Simulation summary

Calculations on the 12 non-hydroxyl O atoms (those within 4 Å of the defect) at interstitial H (charge +1; as a hydroxyl; nearest metals Zn at 2.4 Å, In at 2.6 Å, Zn at 2.7 Å, In at 2.7 Å and In at 2.8 Å) in amorphous In-Zn oxide (In:Zn = 5:1) with r²SCAN (remark: not checked against measurements; a learned potential made the glass; without the cell's charged background, about 0.2 eV higher per unit of positive charge) yield a mean initial-state O 1s binding-energy shift (relative to the same atoms without the defect) of 0.11 eV.